Calculated properties

According to PBE, AlIn2SbAs2 (No. 156) has a ΔEf of -0.21 eV/atom.

At the r2SCAN level, CdMgGe2O4 (No. 6) (remark: doubtful) shows a direction-averaged hole mass mh (harmonic mean) of 2.373 m0.

At the r2SCAN level, a two-dimensional structure of MoWS4 (-0.5% biaxial strain in its plane) shows a me* of 0.39 m0.

At the PBE level, Sr2RhO4 (distrontium rhodate) (No. 139) shows an atomic volume of 14.1 Å³ per atom.

At the PBE level, Al2GaPt2 (No. 156) shows a density of states within about 0.2 eV of the Fermi energy of 0.175 states/eV per atom.

At the PET-OMAD-S (machine-learned potential) level, PbCdTi2 (No. 47) (-1.5% biaxial strain in the (001) plane) (remark: without LO-TO splitting) shows a highest optical phonon frequency at Γ of 224 cm^-1.

According to SCAN, TiVS4 (P-3m1) has a density of states within about 0.2 eV of the Fermi energy of 0.230 states/eV per atom, a spin polarization P close to the Fermi level of 41.05 % and a largest local magnetic moment (spin contribution) of 1.137 Bohr magnetons.

At the rev-vdW-DF2 level, Sb2CoAlO6 (No. 25) shows a ΔEf of -1.69 eV/atom.

At the PBEsol level, VTiO4 (No. 65) (+1% uniaxial strain along [001]) shows a unit-cell parameter a of 6.419 angstrom, a cell length b of 6.480 angstrom, a cell length c of 2.903 angstrom, a density ρ of 4.477 g/cm^3, a ⟨dNN⟩ of 1.924 angstrom and a shortest center-to-vertex distance in the V coordination polyhedron of 1.916 angstrom.

At the LDA level, Na2NCl (P-6m2) shows a theoretical band gap of 0.00 eV.

According to r2SCAN, Cd2GeSiO6 (No. 146) has an atomic volume of 10.8 Å³ per atom.

At the PBE level, AlIn2GaO6 (R3) (-1.5% biaxial strain in the (0001) plane) shows an energy difference ΔE with respect to the unstrained lattice of 6.123 meV per atom and an average in-plane stress (tensile positive) of -5.901 GPa.

At the PBE level, VKO2S (No. 99) (on the lattice of KNbO2S) shows a ⟨dNN⟩ of 2.152 angstrom and an average V-site bond length (5 nearest neighbors) of 1.988 angstrom.

According to PBE, SnSiO4 (No. 31) (+1% biaxial strain in the (001) plane) has a direction-averaged hole mass mh (harmonic mean) of 1.761 m0, an energy difference ΔE with respect to the unstrained lattice of 2.181 meV per atom and an average in-plane stress (tensile positive) of 3.554 GPa.

According to PET-OMat-S (machine-learned potential), SrBa3Si8 (No. 155) (-1.6% biaxial strain in the (11-20) plane) has an atomic volume of 24.8 Å³ per atom.

According to PBEsol, ZrOS (zirconium oxysulfide) (No. 115) (at 5 GPa) has a theoretical band gap of 1.34 eV.